Simulation summary

Compound & System & Method & Remark & log10 of the uptake rate ratio of W(110) to Si3N4 at 250 °C & log10 of the uptake rate ratio of W(110) to Si3N4 at 400 °C \\
\hline
bare W(110) versus amorphous Si3N4 with 4.3 NH2 and 4.3 NH per nm² & initial uptake of MoCl5 after the inhibitor C6H6 (100 Pa; a full layer wherever it stays), precursor at 10 Pa & transition-state theory on rev-vdW-DF2//r2SCAN+rVV10 (no better than guessing on published processes) & this method missed its lab check on sticking probabilities; first steps on ideal surfaces, not a film's selectivity; one patch of a glass that a learned potential made; the slab has a lower form; this approach missed its lab check on selectivity; uptake on Si3N4 may be too high; uptake on W(110) is rough & -4.7 & -4.5 \\